Calculated properties

Formula	Space group	System	Functional	Remark	Substitution energy E_sub [eV]
Y3Sc4N7	R-3m	Sr substituting for Y (site 1 of 2), 1 in 9	r2SCAN+D3(BJ)	-	3.97
Ba3 O6 Ti2	I4/mmm, no. 139	Sn incorporated on the Ti sublattice (Sn_Ti), 1/6 substitution	PBEsol	doubtful: it relaxed to a cell whose proportions differ from the given one's by over 8%	3.29